Calculated properties

DFT (PBEsol) gives anatase-type zirconium dioxide an electron effective mass m* of 0.60 m₀. PBE+D3 gives potassium hexabromoselenate [Fm$\bar{3}$m] an electron effective mass m* of 0.35 m₀. rev-vdW-DF2 predicts that ordered W$_{0.75}$Mo$_{0.25}$Se$_{2}$ [Pmm2] (+3% biaxial strain parallel to (010)) has an electron effective mass m* of 0.60 m₀. r2SCAN meta-GGA gives Al$_{2}$B$_{3}$N$_{3}$P$_{2}$ [Cm] (P = 20 GPa) (remark: doubtful) an electron effective mass m* of 0.59 m₀. DFT (PBE) gives Sr2TiSnO6 [Fm-3m] (+2% biaxial strain in the (001) plane) an electron effective mass m* of 2.52 m₀. DFT (PBEsol) predicts that GaAlO$_{3}$ (gallium aluminum oxide) [Cm] (+1% biaxial strain parallel to (100)) has an electron effective mass m* of 0.31 m₀. DFT (PBEsol) predicts that CO$_{4}$Si [P2] (-2.4% biaxial strain parallel to (010)) has an electron effective mass m* of 0.58 m₀. revPBE gives a freestanding sheet of GaIn$_{5}$Se$_{4}$Te$_{2}$ (under an in-plane biaxial strain of +1.5%) an electron effective mass m* of 0.18 m₀. r2SCAN meta-GGA gives ordered Ge$_{0.5}$Si$_{0.5}$O$_{2}$ [Cc] (+1% biaxial strain parallel to (100)) an electron effective mass m* of 0.52 m₀. r2SCAN meta-GGA gives Sc$_{5}$In$_{2}$N$_{7}$ (scandium indium nitride) [I4/mmm] (-1% biaxial strain parallel to (110)) an electron effective mass m* of 0.29 m₀. DFT-LDA gives a freestanding sheet of VReSe$_{4}$ (vanadium rhenium selenide) an electron effective mass m* of 0.63 m₀. DFT (PBEsol) predicts that Si2N2O [Imm2] has an electron effective mass m* of 0.50 m₀. PBE+D3(BJ) gives alpha-Bi$_{2}$O$_{5}$Se (+1% [001] uniaxial strain) an electron effective mass m* of 0.62 m₀. revTPSS gives Cu$_{2}$MgSe$_{4}$Si [Pmn2$_{1}$] (-3% [100] uniaxial strain) an electron effective mass m* of 0.15 m₀. DFT (PBEsol) gives ordered Cd$_{0.2}$Zn$_{0.8}$S [R3m] (-1.2% biaxial strain parallel to (10$\bar{1}$0)) an electron effective mass m* of 0.16 m₀. LAK gives LiAlS2 [R3m] (on the lattice of LiAlSe2) an electron effective mass m* of 0.30 m₀. DFT (PBEsol) predicts that PbMgS$_{2}$ (lead magnesium sulfide) [P3m1] has an electron effective mass m* of 0.47 m₀. DFT-LDA predicts that InGaO3 [P63/mmc] (+1.6% biaxial strain in the (0001) plane, other dimensions held) has an electron effective mass m* of 0.19 m₀. PBE+D3(BJ) predicts that MgCd2Zn2S5 [R3m] has an electron effective mass m* of 0.16 m₀. DFT (PBE) gives Pb$_{2}$ZrSnO$_{6}$ (lead zirconium tin oxide) [R3m] an electron effective mass m* of 0.36 m₀. r2SCAN meta-GGA predicts that AlLaO$_{6}$ScY [R3] (+1.6% biaxial strain parallel to (10$\bar{1}$0)) (remark: doubtful) has an electron effective mass m* of 3.70 m₀. PBE+D3(BJ) gives AsIMg$_{2}$ [R3m] an electron effective mass m* of 0.16 m₀. PBE+D3(BJ) gives ordered AlSe$_{0.25}$S$_{0.75}$ [P$\bar{6}$m2] an electron effective mass m* of 0.53 m₀. revPBE predicts that Cs$_{2}$VPbCl$_{6}$ (cesium vanadium lead chloride) [Fm$\bar{3}$m] has an electron effective mass m* of 0.69 m₀.